Calculated properties

Task: estimate the transition-state theory on optB88-vdW//r2SCAN+rVV10 (no better than guessing on published processes) result for the initial uptake of tricarbonyl(trimethylenemethane)ruthenium after the inhibitor butanal (100 Pa; a full layer wherever it stays) on clean Ru(0001) surface versus an a-Al₂O₃ surface with 7.2 OH groups per nm² (precursor pressure at the surface 10 Pa) (remark: r2SCAN+rVV10 missed its lab check on sticking probabilities; first steps on ideal surfaces, not a film's selectivity; one patch of a glass that a learned potential made; the limits are for a further step that takes 1 s or no time; the slab has a lower form; this approach missed its lab check on selectivity; uptake on Al2O3 is rough; uptake on Ru(0001) may be too high).
Answer: lower limit of log_10[R_uptake(Ru(0001))/R_uptake(Al₂O₃)] at 150 °C -2.8, lower limit of log_10[R_uptake(Ru(0001))/R_uptake(Al₂O₃)] at 250 °C -2.2, lower limit of log_10[R_uptake(Ru(0001))/R_uptake(Al₂O₃)] at 350 °C -1.7, upper end of the range of log10(rate on Ru(0001) / rate on Al₂O₃) for uptake at 150 °C 0.6, upper end of the range of log10(rate on Ru(0001) / rate on Al₂O₃) for uptake at 250 °C 0.6 and upper end of the range of log10(rate on Ru(0001) / rate on Al₂O₃) for uptake at 350 °C 1.5